First-principles data

Q: What does RPBE + harmonic transition-state theory on rescaled r²SCAN geometries and vibrations give for C migration by the interstitial mechanism in MoN (space group Pnma) (at rest C takes a site of N and pushes that atom out, in the fastest direction, along [001], under 1 bar each of CH4 and H2, as if the solution stayed dilute and no compound formed) (remark: not checked against measurements; the defect's cell may have distorted, which slightly raises its energy; a lower path may have been missed; reaching this path from the most stable site may cost more)?
A: The common logarithm of the permeability coefficient in atoms per metre per second at 100 °C is -73.0, the common logarithm of the permeability coefficient in atoms per metre per second at 400 °C is -28.0 and the common logarithm of the permeability coefficient in atoms per metre per second at 800 °C is -6.9.

Q: What does r²SCAN + harmonic transition-state theory give for Br migration by the interstitial mechanism in W (space group Pm-3n) (under 1 bar of Br2, as if the solution stayed dilute and no compound formed) (remark: not checked against measurements; the small cell strains the saddle, raising its energy)?
A: The common logarithm of the permeability coefficient in atoms per metre per second at 100 °C is -117.9, the common logarithm of the permeability coefficient in atoms per metre per second at 400 °C is -57.7 and the common logarithm of the permeability coefficient in atoms per metre per second at 800 °C is -29.7.

Task: estimate the PBEsol + harmonic transition-state theory on rescaled r²SCAN geometries and vibrations result for N migration by the interstitial mechanism in NiSi2 (space group Fm-3m) (under 1 bar of N2, as if the solution stayed dilute and no compound formed) (remark: not checked against measurements).
Answer: common logarithm of the permeability coefficient in atoms per metre per second at 100 °C -4.0, common logarithm of the permeability coefficient in atoms per metre per second at 400 °C 6.3 and common logarithm of the permeability coefficient in atoms per metre per second at 800 °C 11.0

Q: What does PBEsol + harmonic transition-state theory on rescaled RPBE geometries and vibrations give for P diffusing interstitially in hexagonal Co (space group P63/mmc) (ferromagnetic, in the fastest direction, within the (001) plane, under 1 bar each of PH3 and H2, as if the solution stayed dilute and no compound formed) (remark: not checked against measurements)?
A: The common logarithm of the permeability coefficient in atoms per metre per second at 100 °C is -5.7, the common logarithm of the permeability coefficient in atoms per metre per second at 400 °C is 7.5 and the common logarithm of the permeability coefficient in atoms per metre per second at 800 °C is 13.8.

Q: What does PBEsol + harmonic transition-state theory on rescaled r²SCAN geometries and vibrations give for I diffusing interstitially in orthorhombic RhSi (space group Pnma) (at rest I takes a site of Si and pushes that atom out, in the fastest direction, along [010], under 1 bar of I2, as if the solution stayed dilute and no compound formed) (remark: not checked against measurements; the lowest interstitial has a host atom off its site, which may take a high barrier to reach; the small cell strains the interstitial, raising its energy; the small cell strains the saddle, raising its energy; one saddle of the network is mostly a move of host atoms, with an assumed prefactor; a lower path may have been missed)?
A: The common logarithm of the permeability coefficient in atoms per metre per second at 100 °C is -97.9, the common logarithm of the permeability coefficient in atoms per metre per second at 400 °C is -46.6 and the common logarithm of the permeability coefficient in atoms per metre per second at 800 °C is -22.7.

Task: estimate the PBEsol + harmonic transition-state theory on rescaled r²SCAN geometries and vibrations result for B diffusing interstitially in tetragonal TiAlN2 (space group I41/amd) (on the way B takes a site of N and pushes that atom out, in the fastest direction, within the (001) plane, under 1 bar each of B2H6 and H2, as if the solution stayed dilute and no compound formed) (remark: not checked against measurements).
Answer: common logarithm of the permeability coefficient in atoms per metre per second at 100 °C -54.8, common logarithm of the permeability coefficient in atoms per metre per second at 400 °C -18.0 and common logarithm of the permeability coefficient in atoms per metre per second at 800 °C -0.8

Task: estimate the RPBE + harmonic transition-state theory on rescaled r²SCAN geometries and vibrations result for Cl diffusing interstitially in cubic CoSi (space group P213) (under 1 bar each of HCl and H2, as if the solution stayed dilute and no compound formed) (remark: not checked against measurements; the small cell strains the interstitial, raising its energy; the small cell strains the saddle, raising its energy; one saddle of the network is mostly a move of host atoms, with an assumed prefactor; an unconverged hop may be higher; a lower path may have been missed).
Answer: common logarithm of the permeability coefficient in atoms per metre per second at 100 °C -117.5, common logarithm of the permeability coefficient in atoms per metre per second at 400 °C -58.0 and common logarithm of the permeability coefficient in atoms per metre per second at 800 °C -30.3

Task: estimate the r²SCAN+rVV10 + harmonic transition-state theory on rescaled r²SCAN geometries and vibrations result for O migration by the interstitial mechanism in NbC (space group Fm-3m) (at rest O takes a site of C and pushes that atom out, under 1 bar each of H2O and H2, as if the solution stayed dilute and no compound formed) (remark: not checked against measurements; the defect's cell may have distorted, which slightly raises its energy; reaching this path from the most stable site may cost more).
Answer: common logarithm of the permeability coefficient in atoms per metre per second at 100 °C -46.2, common logarithm of the permeability coefficient in atoms per metre per second at 400 °C -16.5 and common logarithm of the permeability coefficient in atoms per metre per second at 800 °C -2.6